DFT results

## Ti interstitial in a-LaAlO3, defect charge +3, energetically preferred site of each cell, arithmetic mean over cells
r2SCAN results
remark: this method missed its lab check; a learned potential made the glass
d_NN of Ti: 1.89 Å

## Si (Fd-3m), Ti on Si's site at the 90° Shockley partial, Burgers vector 1/6⟨112⟩, line along ⟨110⟩, glide plane (111), core structure: glide set, with the single-period reconstruction, one defect per 15.4 Å of line
r2SCAN results
d_NN(Ti), bulk, q = 0: 2.50 Å
Lowdin charge of Ti, bulk defect in charge state 0: 0.92 e
bulk defect relaxation volume (q = 0): 9.2 Å³